amorphous In-Ga-Zn oxide (In:Ga:Zn = 1:4:1), O atom (bonded to 3 Ga; 3.14 Å from the defect) at an O vacancy (charge +2; the missing O was bonded to 1 In and 2 Ga; nearest metals Ga at 2.6 Å, In at 2.7 Å, Ga at 3.1 Å, Ga at 3.3 Å and Zn at 3.4 Å)
functional: LAK on r²SCAN geometries
remark: such values missed their lab check; a learned potential made the glass; includes a lasting rearrangement of the glass
NQCC C_Q for ¹⁷O: 6.15 MHz

Si dangling bond with two Si and one O back bonds near the Si(001)/Al2O3 interface, 0.6 Å into the Si from interface 1, the upper (001) face of Si against Al2O3, total charge 0, reaction: Si-H → H in one of that atom's back bonds
functional: RPBE
remark: one path at one site in one model; the same calculation in HSE06 missed its lab check
ΔE‡ (forward): 1.87 eV
reverse reaction barrier: 0.03 eV
reaction energy ΔE_r (E_FS − E_IS): 1.84 eV